{"compound": "KBa15Sr7GdAs16", "space_group": "P1", "method": "r²SCANh", "theoretical band gap [eV]": 1.50}
{"compound": "Rb3CrSe4", "space_group": "Pnma", "method": "r²SCAN+rVV10", "theoretical band gap [eV]": 0.00}
{"compound": "Li2HoYTe4", "space_group": "P-3m1", "method": "r²SCAN+rVV10", "remark": "4f levels left out", "theoretical band gap [eV]": 1.20}
{"compound": "Ag10Si4O13", "space_group": "P-1", "method": "DFT (r2SCAN)", "theoretical band gap [eV]": 0.67}
{"compound": "FeMoO4Cl", "space_group": "P4/nmm", "method": "r²SCAN+U+rVV10", "theoretical band gap [eV]": 2.53}
{"compound": "zinc-blende ZnSe", "space_group": "F-43m", "method": "hybrid DFT (HSE06)", "theoretical band gap [eV]": 2.48, "experiment": "band gap = 2.6 eV (0 K)"}
{"compound": "Ra(NO3)2", "space_group": "Pnma", "method": "hybrid DFT (HSE06)", "theoretical band gap [eV]": 5.27}
{"compound": "K2NiF4-type Ca2SiO4", "space_group": "I4/mmm", "method": "DD-r²SCANH", "theoretical band gap [eV]": 7.60}
{"compound": "Cs7AsTe2", "space_group": "P2/m", "method": "r²SCAN+rVV10", "theoretical band gap [eV]": 0.52}
{"compound": "KLi2VTe4", "space_group": "I-42m", "method": "hybrid DFT (HSE06)", "theoretical band gap [eV]": 1.11}
{"compound": "Sr3PtTi2O9", "space_group": "C2/m", "method": "hybrid DFT (HSE06)", "theoretical band gap [eV]": 3.40}
{"compound": "Sn12Ge11TeO48", "space_group": "P2/m", "method": "B3LYP", "theoretical band gap [eV]": 1.68}
{"compound": "Ba3Sn2As4", "space_group": "P2_1/c", "method": "hybrid DFT (HSE06)", "theoretical band gap [eV]": 1.29}
{"compound": "beta-Mg3As2", "space_group": "P-3m1", "method": "HSE06 with spin-orbit coupling", "theoretical band gap [eV]": 1.50, "experiment": "Mg3As2 (cubic, Ia-3): band gap = 2.6 eV"}
{"compound": "Cu16Ga16TeSe16S15", "space_group": "P2", "method": "r²SCANh", "theoretical band gap [eV]": 1.59}
{"compound": "LiMg4CoF12", "space_group": "P21", "method": "DFT (r2SCAN)", "theoretical band gap [eV]": 1.33}